Mn2TiZr (P4/mmm) by r2SCAN meta-GGA -> ε2^inter(3 eV) 14, ε2^inter(5 eV) 9.0
Ca4Cd3In (I4/mmm) by r2SCAN meta-GGA -> ε2^inter(0.5 eV) 57, ε2^inter(0.75 eV) 18, ε2^inter(1 eV) 8.9, ε2^inter(1.25 eV) 5.9, ε2^inter(1.5 eV) 5.2, ε2^inter(2 eV) 9.1
CuLaNi (P-6m2) by r2SCAN meta-GGA -> ε2^inter(3 eV) 12, ε2^inter(5 eV) 4.5
CoInLa3 (C2/m) by r2SCAN meta-GGA -> ε2^inter(3 eV) 12, ε2^inter(5 eV) 5.2
Au2Ga6Pd (Immm) by r2SCAN meta-GGA -> ε2^inter(3 eV) 14, ε2^inter(5 eV) 3.8
Au4Ba3Pd2 (C2/m) by r2SCAN meta-GGA -> ε2^inter(3 eV) 8.5, ε2^inter(5 eV) 4.7
Sc4RhZn3 (P4/mmm) by r2SCAN meta-GGA -> ε2^inter(3 eV) 10, ε2^inter(5 eV) 9.8
palladium monosilicide (PdSi) (P4/nmm) by r2SCAN meta-GGA -> ε2^inter(0.5 eV) 15, ε2^inter(0.75 eV) 16, ε2^inter(1 eV) 21, ε2^inter(1.25 eV) 22, ε2^inter(1.5 eV) 20, ε2^inter(2 eV) 16
MoNiPt2 (Pmmm) by r2SCAN meta-GGA -> ε2^inter(3 eV) 20, ε2^inter(5 eV) 8.6
CoHf2Rh (P4/mmm) by r2SCAN meta-GGA -> ε2^inter(0.5 eV) 40, ε2^inter(0.75 eV) 31, ε2^inter(1 eV) 21, ε2^inter(1.25 eV) 17, ε2^inter(1.5 eV) 14, ε2^inter(2 eV) 15
CaPtZn (P-62m) by r2SCAN meta-GGA -> ε2^inter(3 eV) 8.2, ε2^inter(5 eV) 4.5
Cu3EuNi2 (P6/mmm) by r2SCAN meta-GGA -> ε2^inter(0.5 eV) 79, ε2^inter(0.75 eV) 62, ε2^inter(1 eV) 41, ε2^inter(1.25 eV) 27, ε2^inter(1.5 eV) 23, ε2^inter(2 eV) 16
AgPbY (P-62m) by r2SCAN meta-GGA -> ε2^inter(0.5 eV) 22, ε2^inter(0.75 eV) 18, ε2^inter(1 eV) 24, ε2^inter(1.25 eV) 26, ε2^inter(1.5 eV) 25, ε2^inter(2 eV) 22
BiFeLa3 (R3m) by r2SCAN+rVV10 -> ε2^inter(3 eV) 21, ε2^inter(5 eV) 8.5
HfRhTi (I4mm) by r2SCAN meta-GGA -> ε2^inter(0.5 eV) 84, ε2^inter(0.75 eV) 49, ε2^inter(1 eV) 31, ε2^inter(1.25 eV) 27, ε2^inter(1.5 eV) 28, ε2^inter(2 eV) 30
Ca2Ge2Sb (P4/mbm) by r2SCAN+rVV10 -> ε2^inter(3 eV) 9.2, ε2^inter(5 eV) 6.4
GaGe2SrZn (I-4m2) by r2SCAN meta-GGA -> ε2^inter(3 eV) 17, ε2^inter(5 eV) 7.1
Ca2CuGe4Ir3 (P-4m2) by r2SCAN meta-GGA -> ε2^inter(0.5 eV) 82, ε2^inter(0.75 eV) 57, ε2^inter(1 eV) 45, ε2^inter(1.25 eV) 36, ε2^inter(1.5 eV) 24, ε2^inter(2 eV) 9.1
AlGdPd (P-62m) by r2SCAN meta-GGA -> ε2^inter(3 eV) 10, ε2^inter(5 eV) 7.8
Ca3Cu2Ga3 (Cmcm) by r2SCAN meta-GGA -> ε2^inter(0.5 eV) 89, ε2^inter(0.75 eV) 62, ε2^inter(1 eV) 33, ε2^inter(1.25 eV) 20, ε2^inter(1.5 eV) 18, ε2^inter(2 eV) 17
Ga2Pt3Y (P63/mmc) by r2SCAN meta-GGA -> ε2^inter(0.5 eV) 64, ε2^inter(0.75 eV) 57, ε2^inter(1 eV) 36, ε2^inter(1.25 eV) 20, ε2^inter(1.5 eV) 15, ε2^inter(2 eV) 8.2
Mg2Rh2In3 (C2/m) by r2SCAN meta-GGA -> ε2^inter(3 eV) 12, ε2^inter(5 eV) 6.4
Au7Cu3Pd (P3m1) by r2SCAN meta-GGA -> ε2^inter(0.5 eV) 61, ε2^inter(0.75 eV) 27, ε2^inter(1 eV) 19, ε2^inter(1.25 eV) 15, ε2^inter(1.5 eV) 14, ε2^inter(2 eV) 12
Mg2AlSn (P21/m) by r2SCAN meta-GGA -> ε2^inter(0.5 eV) 17, ε2^inter(0.75 eV) 13, ε2^inter(1 eV) 11, ε2^inter(1.25 eV) 14, ε2^inter(1.5 eV) 24, ε2^inter(2 eV) 45
BaHfSe3 (C2221) by r2SCAN+rVV10 -> ε2^inter(0.5 eV) 2.5, ε2^inter(0.75 eV) 2.4, ε2^inter(1 eV) 9.1, ε2^inter(1.25 eV) 6.4, ε2^inter(1.5 eV) 2.4, ε2^inter(2 eV) 1.7
Ge3PdSr (I4mm) by r2SCAN meta-GGA -> ε2^inter(0.5 eV) 62, ε2^inter(0.75 eV) 38, ε2^inter(1 eV) 30, ε2^inter(1.25 eV) 20, ε2^inter(1.5 eV) 15, ε2^inter(2 eV) 13
PPt8Sr2 (Amm2) by r2SCAN meta-GGA -> ε2^inter(3 eV) 13, ε2^inter(5 eV) 5.7
AsCu5Pd6 (Immm) by r2SCAN meta-GGA -> ε2^inter(0.5 eV) 69, ε2^inter(0.75 eV) 48, ε2^inter(1 eV) 39, ε2^inter(1.25 eV) 31, ε2^inter(1.5 eV) 27, ε2^inter(2 eV) 18
ScMg2SnC (P4/mmm) by r2SCAN meta-GGA -> ε2^inter(3 eV) 11, ε2^inter(5 eV) 9.4
HoIrGe2 (Immm) by r2SCAN meta-GGA -> ε2^inter(3 eV) 14, ε2^inter(5 eV) 11
BBa2Pd6Zn (R-3m) by r2SCAN meta-GGA -> ε2^inter(0.5 eV) 16, ε2^inter(0.75 eV) 17, ε2^inter(1 eV) 23, ε2^inter(1.25 eV) 22, ε2^inter(1.5 eV) 19, ε2^inter(2 eV) 25
As3La6P2Sb (C2/m) by r2SCAN+rVV10 -> ε2^inter(3 eV) 8.8, ε2^inter(5 eV) 7.5